Simulation summary

In7As5S3 (P3m1) by r²SCAN+rVV10 => calculated band gap Eg 0.0 eV